aqueous [In(CH2N5)(CH3N5)(OH)(H2O)3]⁺, octahedral, singlet, ligand bound by 2 ring N, protonated at ring N; ligand, in any protonation state: 5-aminotetrazolate by B3LYP-D4/C-PCM with 12 explicit outer waters -> dav(In–N_ring) 2.260 Å, average In–OH bond length 2.112 Å, average In–Ow bond distance 2.227 Å, H-bond count with outer waters (solute as donor) 6, total number of HBs accepted from the outer solvating waters 4
[In(C6H8N3O2)(H2O)3]²⁺ complex in water, octahedral, singlet, ligand bound by 1 amine N, 1 carboxyl O and 1 ring N, protonated at ring N; ligand, in any protonation state: L-histidinate by B3LYP-D4/C-PCM with 12 explicit outer waters (remark: a structure keeps a stray imaginary mode) -> dav(In–N_ring) 2.230 Å, mean coordination bond length ⟨In–N(amine)⟩ 2.241 Å, mean In–O_carboxyl distance 2.247 Å, average In–Ow bond distance 2.192 Å, H-bond count with outer waters (solute as donor) 8, total number of HBs accepted from the outer solvating waters 1